r²SCAN predicts that Cu2SrO2 (I4_1/amd) has a hole mass (harmonic mean over directions) of 0.782 m_e.
HSE06+D3(BJ) predicts that C12H4Cl4S4 (P2_1/c) (remark: doubtful) has a hole mass (harmonic mean over directions) of 5.057 m_e.
GGA-PBEsol gives InBa3O4F (I4/mcm) (remark: doubtful) a hole mass (harmonic mean over directions) of 2.311 m_e.
r²SCAN gives Hg2CdZn2Se2Te3 (P1) (P1-type order, 59% pairs of dissimilar atoms) a hole mass (harmonic mean over directions) of 0.159 m_e.
r²SCAN+D3(BJ) gives BiAsS3 (R3m) (remark: doubtful: two programs disagree under rVV10) a hole mass (harmonic mean over directions) of 0.617 m_e.
r²SCAN predicts that AlGaBAs2P (P1) (P1-type order, 56% pairs of dissimilar atoms) has a hole mass (harmonic mean over directions) of 0.237 m_e and an energy relative to the C2 order of -0.380 meV/atom.
GGA-PBEsol predicts that GaAl4N5 (I4/m) (-3% uniaxial strain along [100]) has a hole mass (harmonic mean over directions) of 0.591 m_e, an energy relative to the unstrained cell of 10.20 meV/atom and a uniaxial stress, positive in tension of -13.21 GPa.
r²SCAN+rVV10 predicts that HfZr2S3Se3 (Cm) has a hole mass (harmonic mean over directions) of 0.345 m_e.